wolframite-type indium vanadate (P2/c), Ru replacing In (Ru_{In}), 1/8 substitution | r²SCAN | lattice constant a 4.716 Å | lattice constant b 5.612 Å | lattice constant c 4.930 Å | mean distance from the doped site to its 6 nearest neighbours 2.011 Å | change in volume per atom -1.097 %
tetragonal Cs2TiBr5I (I4mm), (100) surface plane, 7.7 Å thick | LDA | calculated band gap 1.36 eV
hexagonal Sc3PtGa5 (P-62m), (10-10) surface plane, 17.2 Å thick | r²SCAN | work function 3.81 eV
La2Ni3AgSi4 (P-4m2), neutral Ag-on-La antisite, 30-atom cell, from the pure elements | mBEEF (remark: doubtful: it includes the strain energy of another functional's geometry) | formation energy 4.21 eV
B2 CoGa (Pm-3m), Zr replacing Co (Zr_{Co}), 1/16 substitution | r²SCAN (remark: doubtful) | density of states within about 0.4 eV of the Fermi level 0.374 states/eV per atom | spin polarisation near the Fermi level 21.88 % | net spin moment of the cell 6.303 μB | largest spin moment on one atom 1.247 μB
Pt10GeSi4 (C2/m) | HSE06 | formation energy -0.80 eV/atom
monoclinic NaO2Cl (C2/c), (110) surface plane, 12.9 Å thick | r²SCAN | surface energy 0.19 J/m2
tetragonal TiV2Ag4 (I4mm) | r²SCAN (remark: doubtful: the cell and its end members may not have kept one structure) | energy of mixing from Ti3Ag4 and V3Ag4 in the I4/mmm structure 36.50 meV/atom
Zr4InGeN2 (P-6m2), neutral N interstitial, 32-atom cell, from the pure elements | PET-OMAD-S (machine-learned potential) | formation energy 0.01 eV
tetragonal Rh2InSn (I4/mmm), (100) surface plane, 6.5 Å thick | r²SCAN | density of states within about 0.2 eV of the Fermi level 0.675 states/eV per atom
tetragonal MnPt5P (P4/mmm) | r²SCAN | volume 15.1 Å³/atom
La2Ir4CuP3 (P-4m2), Sb substituting for P (5-fold site), 1 in 9 | r2SCAN-L | density of states within about 0.4 eV of the Fermi level 0.446 states/eV per atom